Simulation summary

crystal & space group & functional & C44 [GPa] & ν_VRH & vL (polycrystal) [km/s] & speed of sound (shear waves, polycrystal) [km/s] & Debye temperature ΘD from the average sound velocity [K] \\
\hline
Al3CoNb2 & R-3m & MACE-MPA-0 (machine-learned potential) & 92.92 & 0.252 & 6.851 & 3.943 & 527.4 \\
Ni3CoGe2 & P3m1 & PET-OMat-S (machine-learned potential) & 37.54 & 0.378 & 5.221 & 2.312 & 341.4 \\